Computed values

## wurtzite gallium nitride, substitutional lithium impurity at the gallium site next to a substitutional indium impurity at the gallium site, charge -1, spin 1/2, about Cs symmetry, nucleus: Ga with 4 N at 1.93 to 1.97 Å, 1.94 Å from the atom with the most spin
DFT-HSE06 results
remark: the isotropic part lacks core polarization
⁶⁹Ga isotropic hyperfine coupling: -91.6 MHz
dipolar hyperfine coupling T(⁶⁹Ga) (A∥ = A_iso + 2T): -0.39 MHz

## beta-gallium oxide in No. 12, substitutional iron impurity at the gallium site, charge -1, spin 2, on the Ga site with 6 O at a mean 2.00 Å, about Cs symmetry, nucleus: Ga with 6 O at 1.89 to 2.11 Å, 3.04 Å from the atom with the most spin, mean of 2 alike
PBEsol on HSE06 geometries results
remark: rough, as it's sensitive to the k-mesh; the isotropic part lacks core polarization
⁶⁹Ga isotropic hyperfine coupling: -33.3 MHz
dipolar hyperfine coupling T(⁶⁹Ga) (A∥ = A_iso + 2T): 0.59 MHz